First-principles data

r2SCAN run on triclinic GaAlAsSb [P1], neutral V_As defect (site 2 of 3), supercell size: 36 atoms finished: avg. 1NN radial relaxation around the defect (+ outward, − inward) = -0.154 angstrom, maximum displacement of a host atom from its unrelaxed position = 1.030 angstrom
r2SCAN run on monoclinic Zr₂Ti₃Ge₄ [P2₁/c], (010) face, thickness t = 10.3 Å finished: calculated bandgap = 0.00 eV
PET-OMat-S (machine-learned potential) run on Ti2NbTaCo4Si4 [Pmm2] finished: ΘD (elastic) = 379.4 K
HSE06 run on cubic Ir₃Sn₇ [Im3̄m], Pt_Ir defect, 1/12 substitution finished: ΔE_sub = 0.44 eV
r2SCAN+SOC run on tetragonal Zr₅Rh₄Cu [P4/mmm], (110) face, thickness t = 4.6 Å (remark: doubtful: it includes the strain energy of another functional's geometry) finished: surface energy γ = 1.51 J/m²
HISS+SOC run on orthorhombic CuBiSF₂ [Cmcm], (110) face, thickness t = 14.7 Å finished: calculated bandgap = 3.50 eV
r2SCAN run on orthorhombic Fr₂ZnSe₂ [Ibam], neutral Frᵢ defect, supercell size: 30 atoms finished: maximum displacement of a host atom from its unrelaxed position = 0.882 angstrom
LDA run on MnIrCl6 [C2], sheet, 2 layers finished: total magnetic moment per atom = 0.50 Bohr magnetons per atom
TM run on triclinic LuWO₄Cl [P1̄], F_Cl defect, 1/4 substitution (remark: doubtful: it includes the strain energy of another functional's geometry) finished: ΔE_sub = -1.91 eV
EAM (force field) run on monoclinic Co₂Ag₂Cu₃ [C2/m] (remark: doubtful: it relaxed to a cell whose proportions differ from the given one's by over 8%; without LO-TO splitting) finished: ω_max(Γ) = 239 cm-1
N12 run on Heusler Co₂MnGa, Ru_Ga defect, 1/8 substitution (remark: doubtful: it includes the strain energy of another functional's geometry) finished: ΔE_sub = 2.32 eV
PBEsol run on triclinic GaAl₆P₃As₄ [P1̄], neutral V_As defect (next to 4 Al and 2 Ga), supercell size: 28 atoms finished: N(E) within ~0.4 eV of EF = 0.248 states/eV per atom
r2SCAN run on InGa6As6Sb [Cm], Sn substituting for Ga (site 5 of 6), 1 in 18 finished: lattice parameter a = 7.155 angstrom, cell parameter along the b axis = 4.133 angstrom, unit cell dimension c = 23.66 angstrom, mean distance between the dopant and its 4 nearest neighbours = 2.656 angstrom, relative variation of the volume per atom = 1.766 %
PET-OMat-S (machine-learned potential) run on monoclinic In₆GaAlN₈ [Pm], neutral V_In defect (site 4 of 6), 32-atom cell, chemical potentials of the pure elements finished: E_form = 5.78 eV
LDA run on monoclinic IrPt₂S₆ [C2/m], atomically thin sheet, thickness 1 layer finished: work function φ = 6.19 eV
MS-PBEl run on orthorhombic ScFe₂CP [Cmcm] finished: N(E) within ~0.4 eV of EF = 0.515 states/eV per atom